monoclinic magnesium zirconium titanium oxide (MgZrTiO5) (Cm), neutral Ti vacancy defect (site 2 of 2), 48 atoms per supercell; r²SCAN; calculated E_gap (HOMO-LUMO): 0.935 eV
NiZnGeO4 (Cmcm), F substituting for O (3-fold site), 12.5% F; r²SCAN (remark: not the ground state); calculated E_gap (HOMO-LUMO): 0.000 eV
BiBr (P-1), Ge substituting for Bi (site 3 of 4), 1 in 16; rVV10; calculated E_gap (HOMO-LUMO): 0.000 eV
trigonal hafnium zirconium titanium sulfide (HfZrTiS6) (P3m1), N-on-S substitution (site 1 of 6), 1 out of 24; DD-r2SCANH; calculated E_gap (HOMO-LUMO): 0.000 eV
FeCuO3 (R-3), neutral Fe interstitial, 40-atom cell; r²SCAN (remark: not the ground state); calculated E_gap (HOMO-LUMO): 0.000 eV
trigonal hafnium tin platinum sulfide (HfSn2PtS8) (P3m1), neutral Sn-on-S antisite defect (site 7 of 8), 36 atoms per supercell; rVV10; calculated E_gap (HOMO-LUMO): 0.024 eV
InGa2Al3P6 (P3m1), neutral Ga vacancy (site 2 of 2), 48-atom cell; WC; calculated E_gap (HOMO-LUMO): 0.000 eV
WCl3Br (C2/m); HSE06+D3(BJ); calculated E_gap (HOMO-LUMO): 1.093 eV
manganese platinum selenide (MnPt2Se6), nanosheet; sX-LDA (remark: doubtful); calculated E_gap (HOMO-LUMO): 0.257 eV
LiNbO3-type lithium tantalate, Al-on-Ta substitution, 1 out of 8; DD-RSH-CAM; calculated E_gap (HOMO-LUMO): 2.406 eV; net spin magnetisation per cell: 2 μB; largest on-site spin moment: 0.582 μB
orthorhombic silver thioarsenate (Pmn21); HISS; calculated E_gap (HOMO-LUMO): 2.307 eV
rhombohedral cadmium mercury zinc telluride (CdHg3Zn3Te7) (R3m), neutral Hg vacancy defect (site 3 of 3), 42 atoms per supercell; MS1; calculated E_gap (HOMO-LUMO): 0.000 eV
orthorhombic ZrNbO4F (P2221), Cl-on-O substitution (next to 1 Nb), 1 out of 16; r²SCAN; calculated E_gap (HOMO-LUMO): 0.000 eV
orthorhombic Cd2Hg2STe3 (Pmm2), Se-on-Te substitution (site 1 of 3), 1 out of 12; LDA; calculated E_gap (HOMO-LUMO): 0.000 eV
Sn2Ge5Si9 (P1), Ga substituting for Sn (next to 2 Ge and 2 Si), 1 in 4; r²SCAN; calculated E_gap (HOMO-LUMO): 0.000 eV
triclinic In4GaP2Sb3 (P1); r²SCAN; calculated E_gap (HOMO-LUMO): 0.022 eV
trigonal Sr3Fe3Si2SbO14 (P321), Zn-on-Fe substitution, 1 out of 6; PBEsol (remark: not the ground state); calculated E_gap (HOMO-LUMO): 0.000 eV
rhombohedral MgLa2SiO6 (R-3), Cu-on-Mg substitution, 1 out of 7; CAM-B3LYP; calculated E_gap (HOMO-LUMO): 6.407 eV; net spin magnetisation per cell: 1 μB; largest on-site spin moment: 0.795 μB
Mg6NiO8 (Fm-3m), neutral O vacancy (5-fold site), 60-atom cell; HSE06; calculated E_gap (HOMO-LUMO): 1.496 eV
orthorhombic In4PAsSb2 (Amm2), S-on-As substitution, 1 out of 4; PBEsol; calculated E_gap (HOMO-LUMO): 0.000 eV
cubic tantalum aluminum carbide (Ta3Al2C) (P4132), Cl-on-C substitution, 1 out of 4; HSE06; calculated E_gap (HOMO-LUMO): 0.000 eV
rhombohedral indium gallium antimonide (In2Ga5Sb7) (R3m), neutral Sb vacancy defect (site 1 of 7), 42 atoms per supercell; PBEsol; calculated E_gap (HOMO-LUMO): 0.000 eV
monoclinic CrTe2I (C2/m), neutral Cr vacancy defect, 24 atoms per supercell; HSE06+D3(BJ) (remark: doubtful); calculated E_gap (HOMO-LUMO): 0.105 eV; net spin magnetisation per cell: 12 μB; largest on-site spin moment: 3.382 μB
Hg2SeTe (P3m1), I substituting for Te (site 1 of 3), 1 in 9; PBEsol; calculated E_gap (HOMO-LUMO): 0.000 eV
Pb6Se5Te (Pmmm); PBEsol; calculated E_gap (HOMO-LUMO): 0.042 eV
La3ScO6 (Cmc21), N substituting for O (site 1 of 4), 1 in 24; RS-DDH; calculated E_gap (HOMO-LUMO): 2.865 eV; net spin magnetisation per cell: 1 μB; largest on-site spin moment: 0.710 μB
cubic Mn2CoAl intermetallic (F-43m), Cu-on-Co substitution, 25% Cu doping; r²SCAN; calculated E_gap (HOMO-LUMO): 0.000 eV
orthorhombic osmium tetrachloride (Cmmm), neutral Cl vacancy defect (1-fold site), 30 atoms per supercell; HSE06+D3(BJ); calculated E_gap (HOMO-LUMO): 1.126 eV; net spin magnetisation per cell: 1 μB; largest on-site spin moment: 1.274 μB
K2B2S7 (P-1), Sr substituting for K, 1 in 8; r2SCAN+D4; calculated E_gap (HOMO-LUMO): 0.954 eV
monoclinic Cd4ZnS4Te (Cm); HISS; calculated E_gap (HOMO-LUMO): 0.860 eV
rhombohedral In5Al3As4Sb4 (R3m); LDA; calculated E_gap (HOMO-LUMO): 0.000 eV
monoclinic Al7As2Sb5 (Cm), neutral Al vacancy defect (site 7 of 7), 42 atoms per supercell; HISS; calculated E_gap (HOMO-LUMO): 0.000 eV